DFT results

[r²SCAN] Sr14Nb6O29(001) surface (P1) (remark: may be polar): surface energy = 0.81 J/m2
[r2SCAN+rVV10, against HSE06's band edges] Ag2MgGeSe4 (I-4), interstitial Al: defect's deepest level, from the nearer band edge = 0.57 eV
[r2SCAN+rVV10] beta1-K2ThF6: formation energy = -3.93 eV/atom
[r2SCAN+rVV10] RbAgSb2 (Cmcm), spin-restricted: formation energy = -0.24 eV/atom
[a hydrogen-like model (on r2SCAN+rVV10's band mass)] 2H-WSe2 (P63/mmc), Ta on W's site (remark: a hydrogen-like estimate): defect's acceptor level, above the valence-band top = 0.09 eV, defect's deepest level, from the nearer band edge = 0.09 eV
[r²SCAN] In16As16O (Pm), no spin: volume = 28.0 Å³/atom
[r²SCAN] CaFe2P2 (I4/mmm): bulk modulus = 61 GPa
[r2SCAN+rVV10] AgFeMo2O8 (P2/c): formation energy = -1.82 eV/atom